Ca$_3$Pd$_4$Ge$_2$ (calcium palladium germanide) (space group C2/m) / r²SCAN / unscreened Drude plasma energy: 4.05 eV / smallest principal value of unscreened ħω_p: 1.53 eV / lowest plasmon energy: 11.62 eV / negative of the ratio of the real to the imaginary part of the permittivity at 633 nm: 0.70 / α$_s$ (opaque sample): 41 % / daylight transmittance of a 10 nm film: 45 %